magnesium monoxide in R3̄m, #166, neutral Li interstitial defect, under -2.4% of biaxial strain in the (111) plane, 32-atom cell; DFT (PBE) (remark: doubtful); total spin moment ms of the cell: 0.122 μ_B; highest spin magnetic moment among all atomic sites: 0.002 μ_B
Li₇Mg in P6̄m2, #187, Ag atom occupying a Mg lattice site, 1 in 6; DFT (PBE) (remark: doubtful: it includes the strain energy of another functional's geometry); energy of substitution: -0.41 eV
AuCrS₂ in R3̄m, #166; DFT (r2SCAN); highest spin magnetic moment among all atomic sites: 3.029 μ_B
CaFCl in P3m1, #156, 2D sheet, 1 layer; rVV10; directionally averaged hole effective mass (harmonic mean): 1.459 m0